DFT results

We ran HSE06 on mercury cadmium zinc selenide (HgCd$_2$ZnSe$_4$) (space group #121) and found that its theoretical electronic band gap is 1.2 eV.
We ran r2SCAN on cerium thorium zirconium oxide (CeTh$_6$ZrO$_{16}$) (space group #166) and found that its theoretical electronic band gap is 1.8 eV.
When Ni$_{16}$USi$_7$O$_{32}$ (space group #215) is calculated with r2SCAN+U, the theoretical electronic band gap is 1.0 eV.
When W12Te2Se11S11 (space group P31m) is calculated with DD-RSH-CAM with spin-orbit coupling, the theoretical electronic band gap is 1.0 eV.
When nickel gallium nitride (Ni$_5$Ga$_2$N) (space group #44) (spin-restricted) is calculated with r2SCAN, the theoretical electronic band gap is 0.0 eV.
When lutetium telluride (Lu$_2$Te$_3$) (space group #12) is calculated with HSE06, the theoretical electronic band gap is 1.3 eV.
When Li6Nb5WOF35 (space group P1) is calculated with G0W0 with spin-orbit coupling, the theoretical electronic band gap is 7.7 eV.
When strontium zirconium molybdenum oxide (Sr$_2$ZrMoO$_6$) (space group #14) is calculated with HSE06, the theoretical electronic band gap is 1.5 eV.